DFT results

| formula | system | method | In-O Wiberg bond order (bond to the leaving group) | IAO charge on the central In atom [e] | IAO charge q(O) of the leaving atom [e] |
|---|---|---|---|---|---|
| third transition state in the aqueous cleavage of the In-O bond of In(OH)2(H2O)-OIn(OH)2(H2O) (a cluster model of In2O3) by HF with H3O⁺ | 3 further explicit waters, etchant at 1 mol/L, its parts already together, a path on which the metal first binds the new group; at this point: In-O breaks | ωB97M-V/SMD//B3LYP-D4 | 0.12 | 1.62 | -0.68 |